r2SCAN meta-GGA predicts that Si solute atom at the [001] symmetric tilt Σ5 (210) grain boundary in face-centred cubic Al (Al substitutional site, 1.3 Å off the boundary plane, 1 solute/0.89 nm²) (remark: this method missed its lab check) has an energy change on moving the solute from a substitutional site in bulk Al to the segregation site of -0.34 eV.